DFT results

According to HSE06 + SOC, BaNi2S4 (P21/m) has a undoped Seebeck coefficient (best conducting, 900 K) of -452 μV/K, a undoped Seebeck coefficient (second, 900 K) of -395 μV/K and a undoped Seebeck coefficient (third, 900 K) of 139 μV/K.

According to r²SCAN, Cs$_2$LiMnC$_6$N$_6$ (C2/m) has an electron mass (at 18° from a) of 3.1 m_e, an electron mass (at 18° from the normal to the ab plane) of 3.9 m_e and an electron mass (along b) of 9.0 m_e.

According to r2SCAN + SOC, InPt$_8$Fe$_2$ (C2/m) has an orbital moments (spins along b, Fe) of 0.060 μB, an orbital moments (spins along b, In) of -0.004 μB, an orbital moments (spins along [0.38 0 1], Fe) of 0.069 μB and an orbital moments (spins along [0.38 0 1], In) of 0.000 μB.

At the r²SCAN level, KErS$_2$O$_8$ (P2$_1$/c) (at 300 K) shows a lattice thermal conductivity (a) of 1.3 W/(m K), a lattice thermal conductivity (b) of 0.87 W/(m K) and a lattice thermal conductivity (c) of 1.0 W/(m K).

At the r²SCAN level, RhAu2Zn8 (C2/m) shows a field gradient Vzz (Au) of 9.16 ×10²¹ V/m², a field gradient's asymmetry (Au) of 0.12, a quadrupole coupling size (Au) of 121 MHz and a highest NQR line (Au) of 60.8 MHz.

According to r2SCAN with HSE06 band edges, a Ga self-interstitial (Ga$_{i}$) in β-GaNaO$_2$ (remark: further charges may be stable) has a zero phonon line (hole capture at charge +1) of 2.50 eV.

At the r²SCAN level, Al$_9$Pd$_3$Y$_2$ (C2/c) shows an elastic constant (C46) of 2.0 GPa.

According to r2SCAN with HSE06 band edges, Cl replacing O (Cl$_{O}$) in Ba$_3$ScCO$_3$F$_7$ (Cmcm) (site 8g at 0.1 0.59 0.25, in the growth that favours it most) (remark: further charges may be stable) has a formation energy with Fermi level at valence band top (charge +1) of -0.97 eV.

At the DD-RSH-CAM level, Nb on Hf's site in Cu2HfSe3 (C2/m) shows a transition level above valence band (+1/0) of 0.45 eV, a transition level below conduction band (+1/0) of 1.01 eV, a transition level above valence band (0/-1) of 1.40 eV and a transition level below conduction band (0/-1) of 0.07 eV.

At the HSE06 + SOC level, MgCaBaP$_2$ (Cmc2$_1$) shows a undoped carriers of each sign (600 K) of 5.6e+13 per cm³.

At the r2SCAN + SOC level, FeNi4Pt3 (C2/m) shows an orbital moments (spins along [−0.69 0 1], Fe) of 0.059 μB and an orbital moments (spins along [0.13 0 1], Fe) of 0.064 μB.

At the r2SCAN+U level, BaLa3Ti4O12 (P1) shows an energy above hull of 6 meV/atom and a density of 6.15 g/cm³.

At the r²SCAN level, IrNi$_3$ (Imm2) shows a field gradient Vzz (Ir) of -4.36 ×10²¹ V/m², a field gradient's asymmetry (Ir) of 0.92, a quadrupole coupling size (Ir) of 86.0 MHz and a highest NQR line (Ir) of 48.7 MHz.

According to r2SCAN + SOC, p-type conduction in hexagonal Ge$_2$Sb$_2$Te$_5$ (P$\bar{3}$m1) (remark: The undoped crystal's own electrons and holes change the coefficient by 10 μV/K or more up to 10¹⁸ per cm³ at 300 K, up to 10¹⁹ at 600 K and up to 10²⁰ at 900 K, and the second set's often at heavier doping and lower temperature too. Those values hang on the gap, and on giving electrons and holes the same relaxation time. r2SCAN usually makes a gap too narrow. HSE06 gives these bands a gap of 0.25 eV) has a highest power factor over relaxation time (with a coefficient of at least 100 microvolt per K, 300 K) of 23 ×10¹⁰ W/(m K² s).

According to r²SCAN, MgYLa$_2$ (I4/mmm) has a field gradient Vzz (Y) of 1.01 ×10²¹ V/m², a field gradient's asymmetry (Y) of 0.24 and a field gradient Vzz (Mg) of -0.03 ×10²¹ V/m².

At the r2SCAN with hybrid band edges level, an amorphous Sc$_{0.9}$Ca$_{0.1}$O$_{1.45}$/GaN gate stack (remark: a learned potential made the glass; this method missed its lab check) shows a hole barrier of 0.862 eV.

According to HSE06 + SOC, Cu3VTeS3 (R3m) has a undoped Seebeck coefficient with scattering by density of states (900 K) of 841 μV/K.

At the r²SCAN level, Ir$_2$PdF$_9$ (P321) shows a rms displacement along one axis at 0 K (Pd) of 0.040 Å, a rms displacement along one axis at 0 K (Ir) of 0.029 Å and a rms displacement along one axis at 0 K (F) of 0.065 Å.

According to HSE06 + SOC, the junction between AlGaN (75% Al) and InAlN (31.25% In), strained to GaN (0001) (remark: this method failed a lab check: barrier for holes) has a hole barrier from the first layer into the second of -0.184 eV.

According to r2SCAN+rVV10 and r2SCAN, Al$_2$S$_3$ (Cmc2$_1$) has a hole polaron mass of 2.3 m_e.

At the r2SCAN with HSE06 band edges level, Ce replacing Mg (Ce$_{Mg}$) in Ga$_2$MgGeN$_4$ (I$\bar{4}$2m) (in the growth that favours it most) (remark: further charges may be stable) shows a formation energy with Fermi level at valence band top (charge +1) of 0.29 eV.

According to r2SCAN+rVV10, recoil-free γ-ray resonance absorption by iridium-193 in Ir$_2$RuLa$_6$Br$_3$ (C2/m) has a quadrupole splitting (Ir) of -3.12 mm/s, a field gradient Vzz (Ir) of -20.2 ×10²¹ V/m² and a field gradient's asymmetry (Ir) of 0.15.

According to r2SCAN + SOC, MnSe$_2$ (R$\bar{3}$m) has a magnetic anisotropy constant of 1.08 MJ/m³, a magnetic anisotropy energy of 0.43 meV per magnetic atom, a magnetic anisotropy field of 5.0 T, a magnetic hardness parameter of 2.14 and a bound on the energy product of 59 kJ/m³.

At the r2SCAN+rVV10 level, C$_{17}$H$_{13}$ClFNO$_3$ (P$\bar{1}$) shows a mean Bader charge (H) of 0.05 e.

At the r²SCAN level, AgPt$_3$Ti$_8$ (P4/mmm) shows an electrons outside the atoms per formula unit of 0.75.

At the r2SCAN with HSE06 band edges level, Co on Mg's site in Mg5CdO6 (C2/m) (site 2a at 0 0 0, in the growth that favours it most) shows a formation energy with Fermi level at valence band top (charge 0) of 0.23 eV.

At the r²SCAN level, recoil-free γ-ray resonance absorption by iridium-193 in Ir$_2$MnNb (P4/mmm) shows a quadrupole splitting (Ir) of 1.66 mm/s, a field gradient Vzz (Ir) of 10.8 ×10²¹ V/m² and a field gradient's asymmetry (Ir) of 0.05.

According to r²SCAN, VOSe (P3m1) has a Curie temperature of 389 K.

At the r2SCAN+U level, RbWO$_8$P$_2$ (P2$_1$/c) shows a rms displacement along one axis at 0 K (Rb) of 0.054 Å, a rms displacement along one axis at 0 K (W) of 0.030 Å, a rms displacement along one axis at 0 K (P) of 0.040 Å and a rms displacement along one axis at 0 K (O) of 0.062 Å.

According to DD-RSH-CAM, an O vacancy (V$_{O}$) in double perovskite WCaSr$_2$O$_6$ (P2$_1$/c) (site 4e at 0.27 0.73 0.45) (remark: further charges may be stable) has a transition level below conduction band (+1/0) of 1.13 eV.

According to r2SCAN + SOC, MnRhAs (P-62m) has a magnetic anisotropy constant of -1.13 MJ/m³ and a magnetic anisotropy energy of -0.32 meV per magnetic atom.

At the r²SCAN level, Ni$_4$HfP$_2$ (P4$_2$/mnm) shows a lowest plasmon of 20.62 eV.